Simulation summary

Task: estimate the r2SCAN+rVV10 result for SrSn₂P₂ (space group R-3m) (remark: without scattering by electrons).
Answer: lattice thermal conductivity along the a axis at room temperature from the Boltzmann transport equation with r2SCAN 8.26 W/(m·K), lattice thermal cond. κ_latt ∥ b (T = 300 K, r2SCAN, Boltzmann eq.) 8.26 W/(m·K), lattice thermal conductivity κL in the c direction at room temperature from the phonon BTE with the r2SCAN functional 4.75 W/(m·K), average lattice thermal conductivity κL at room temperature without isotope scattering (Boltzmann transport equation, r2SCAN) 7.62 W/(m·K) and lattice thermal conductivity along the most conductive direction at room temperature (BTE, r2SCAN) 8.26 W/(m·K)

Task: estimate the derived from AMSET without the carriers' screening of phonons (r2SCAN's bands fitted to HSE06's, with spin-orbit coupling), and from the phonons' Boltzmann equation (r2SCAN) result for CaCd₂O₃ (space group Immm).
Answer: p-type zT_max at 900 K with κ_lat extrapolated from 300 K 0.406

Task: estimate the DFT (r2SCAN) result for YbC₆ (space group P6₃/mmc).
Answer: shear modulus G 117 GPa and Young modulus 289 GPa

Q: What does DFT (r2SCAN) give for the (10-1) surface of Sr3Al2O6 (space group P21)?
A: The E_surf is 1.01 J/m².

Task: estimate the DFT (r2SCAN) result for a (0001)-oriented CsDyO₂ surface (space group P6₃/mmc) (another cut) (remark: may be polar).
Answer: E_surf 1.79 J/m²

Q: What does DFT (r2SCAN) give for ThCu3 (space group P63/mmc)?
A: The magnetic moment per atom is 0.00 Bohr magnetons per atom.

Q: What does r2SCAN+rVV10 give for TlCaAsO₄·6H₂O (space group Pmn2₁)?
A: The magnetic moment per atom is 0.00 Bohr magnetons per atom.

Task: estimate the Boltzmann equation in r2SCAN, with Pb's mass set to 91.2 result for PbZrO4 (space group P2/c) (temperature: 300, mass of: Pb, mass: 91.2).
Answer: average lattice thermal conductivity at room temperature (BTE, r2SCAN) with the atomic mass of one element changed 10.04 W/(m·K), largest principal value of the r2SCAN BTE lattice thermal conductivity tensor at room temperature with the mass of one element artificially altered 11.15 W/(m·K), lattice thermal conductivity along the least conductive direction at room temperature (BTE, r2SCAN, one element's atomic mass modified) 8.25 W/(m·K), ratio of maximum to minimum directional lattice thermal conductivity at room temperature from the Boltzmann transport equation with r2SCAN and an altered atomic mass for one element 1.35, direction-averaged κL at room temperature without isotope scattering (r2SCAN phonon BTE, modified atomic mass for one element) 10.10 W/(m·K) and mean fractional linewidth ⟨Γ/ω⟩ at room temperature from the phonon BTE (r2SCAN, one element assigned a different mass) 1.70 %

Task: estimate the DFT (r2SCAN) result for Hf₈C₃N₂ (space group R-3m).
Answer: K0 187 GPa

Q: What does hybrid DFT (HSE06) give for MgCdSeS (space group P3m1)?
A: The calculated lowest direct bandgap is 2.39 eV.

Q: What does linear response in r2SCAN give for Hf4N3 (space group I4/mmm)?
A: The λ is 0.77.

Q: What does DFT (r2SCAN) give for YGe₃ (space group Cmcm)?
A: The K0 is 81 GPa.

Task: estimate the G0W0 from r2SCAN result for Sr₃Ge₂O₇ (space group I4/mmm).
Answer: calculated G0W0 direct quasiparticle gap 4.69 eV

Q: What does hybrid DFT (HSE06) give for Zn₃Al₂Te₆ (space group R3)?
A: The calculated lowest direct bandgap is 2.46 eV and the calculated Eg^SOC is 2.22 eV.

Q: What does vdW-DF-cx give for HfSb (space group Cmcm)?
A: The magnetic moment per atom is 0.00 Bohr magnetons per atom.

Task: estimate the G0W0 with the Bethe-Salpeter equation (from r2SCAN) result for MgAl₂S₄ (space group R-3m).
Answer: lowest zero-momentum exciton energy EX (G0W0/BSE) 3.83 eV and calculated excitonic binding energy entering the optical bandgap 0.23 eV

Task: estimate the DFT (r2SCAN) result for CaLaSn₂ (space group Amm2).
Answer: K0 51 GPa

Q: What does DFT (r2SCAN) give for Ca₆SiO₈ (space group Fm-3m)?
A: The lattice thermal conductivity along the most conductive direction at room temperature (BTE, r2SCAN) is 7.65 W/(m·K).

Task: estimate the r2SCAN+U result for a (011)-oriented Fe₂P₃O₁₀ surface (space group P2₁/m).
Answer: E_surf 0.78 J/m²

Task: estimate the DFT (r2SCAN) result for Zr₆NiSb₂ (space group P-62m).
Answer: cell volume per atom 21.4 Å³/atom

Task: estimate the DFT (r2SCAN) result for AgAl₃As₂Te₂ (space group P-4m2).
Answer: EPC constant λ at a p-type doping level of 0.1 holes/atom (r2SCAN) 0.16, r2SCAN logarithmically averaged phonon energy ħω_log at a doping of 0.1 holes per atom 9.2 meV, superconducting critical temperature Tc at a hole doping of 0.1 per atom (anisotropic theory, r2SCAN) 0.0 K and r2SCAN superconducting transition temperature at a doping of 0.1 holes per atom 0.0 K

Task: estimate the r2SCAN+rVV10 result for K₂Zr₂O₅ (space group Pnna).
Answer: magnetic moment per atom 0.00 Bohr magnetons per atom

Task: estimate the r2SCAN+U result for Mg₂VO₃ (space group I4/mmm) (temperature: 300) (remark: without scattering by spins).
Answer: largest principal value of the r2SCAN+U BTE lattice thermal conductivity tensor at room temperature 40.54 W/(m·K), average lattice thermal conductivity of the isotopically pure crystal at room temperature (BTE, r2SCAN+U) 36.27 W/(m·K), BTE-calculated LTC along the a axis at room temperature using r2SCAN+U 40.54 W/(m·K), lattice thermal conductivity along the b axis at room temperature (BTE, r2SCAN+U) 40.54 W/(m·K) and phonon thermal conductivity in the c direction at room temperature from the BTE with r2SCAN+U force constants 23.11 W/(m·K)

Q: What does r2SCAN with the coupling to phonons give for CaSmAl₄ (space group F-43m)?
A: The linear specific heat coefficient at the r2SCAN level is 10.22 mJ/(mol K²).

Task: estimate the r2SCAN+rVV10 result for K₃GdI₆ (space group P2₁/c) (remark: the magnetic order is undecided).
Answer: magnetic moment per atom 0.70 Bohr magnetons per atom

Q: What does hybrid DFT (HSE06) give for RuIr₂Te₆ (space group C2/m)?
A: The cell volume per atom is 23.4 Å³/atom.

Task: estimate the hybrid DFT (HSE06) result for BiWAsO₆ (space group Amm2).
Answer: magnetic moment per atom 0.00 Bohr magnetons per atom

Task: estimate the DFT (r2SCAN) result for ordered Mg₀.₇₅Hg₀.₂₅O (space group Pmn2₁).
Answer: crystal density 5.36 g/cc, E_hull (compound itself excluded from the hull) 128 meV/atom and cohesion energy 4.32 eV per atom

Task: estimate the DD-r2SCANH with spin-orbit coupling result for Mg₂ZnTe₃ (space group Cc).
Answer: minimum direct energy gap less the fundamental gap with the dielectric-dependent hybrid DD-r²SCANH 0.00 eV

Task: estimate the r2SCANh result for Ag₂HgGeSe₃S (space group Cm).
Answer: calculated lowest direct bandgap 0.73 eV, calculated Eg^SOC 0.68 eV, crystal density 6.17 g/cc and E_hull (compound itself excluded from the hull) 12 meV/atom

Q: What does r2SCAN+rVV10 give for Cu₂MgSnSe₄ (space group I-42m) (temperature: 300)?
A: The lattice thermal conductivity along the most conductive direction at room temperature (BTE, r2SCAN) is 4.95 W/(m·K), the average lattice thermal conductivity κL at room temperature without isotope scattering (Boltzmann transport equation, r2SCAN) is 4.72 W/(m·K), the relative weight of four-phonon processes in the scattering of heat-conducting phonons at room temperature (r2SCAN Boltzmann transport) is 19.6 %, the Λ50 at room temperature (phonon BTE, r2SCAN) is 145.2 nm, the lattice thermal conductivity along the a axis at room temperature from the Boltzmann transport equation with r2SCAN is 4.95 W/(m·K) and the lattice thermal cond. κ_latt ∥ b (T = 300 K, r2SCAN, Boltzmann eq.) is 4.95 W/(m·K).

Task: estimate the DFT (r2SCAN) result for Zr₄C₃O (space group Cmmm).
Answer: electrical resistivity due to phonon scattering at room temperature in the direction of highest conductivity (r²SCAN plus any spin-orbit coupling correction) 15.68 μΩ cm